DFT results

Formula; Symmetry; System; Method; Result
alpha-strontium metatantalate; -; As_O (site 2 of 4), substituted fraction x = 1/24; HSE06 hybrid DFT; "computed gap between filled and empty levels 1.581 eV; net spin moment of the cell 1 μB; largest spin moment on one atom 0.404 μB"
ilmenite-type ZnSnO3; R-3; Re substituting for Zn, 1 in 8; revPBE0; "computed gap between filled and empty levels 2.031 eV; net spin moment of the cell 3 μB"
calcium titanium trioxide; R-3; neutral Ca_Ti, cell size N_atoms = 40; HSE12s; "computed gap between filled and empty levels 2.795 eV; net spin moment of the cell 2 μB; largest spin moment on one atom 0.577 μB"
AgRbC₂; P4/mmm; As_C, substituted fraction x = 1/16; DD-RSH-CAM; "computed gap between filled and empty levels 2.301 eV; net spin moment of the cell 1 μB; largest spin moment on one atom 0.454 μB"
CdSn4Se5; I4; -; rev-vdW-DF2; computed gap between filled and empty levels 0.000 eV
Ge₅C; P-3m1; Si_Ge (site 4 of 5), substituted fraction x = 1/40; BEEF-vdW; computed gap between filled and empty levels 0.000 eV
Ga₄AsSb₃; Cm; neutral Sbᵢ, cell size N_atoms = 32; HSE06 hybrid DFT; computed gap between filled and empty levels 0.000 eV
Ba3SrTa2O9; P-3m1; Ni substituting for Ta, 1 in 4; r2SCAN+rVV10; computed gap between filled and empty levels 0.000 eV